Simulation summary

1. Ru impurity in a Σ5(001) twist boundary of FCC Cu, 1.56 solute atoms per nm²: RPBE (remark: the same calculation in r2SCAN missed its lab check) minimum segregation energy over all sites, relative to the most stable bulk Cu site (negative if bound) 0.03 eV